Be₄SO₃ in Amm2; r2SCAN+D3(BJ); volume 8.8 Å³ per atom
Ta₃W₂ in R3̄m; OFR2; volume 16.9 Å³ per atom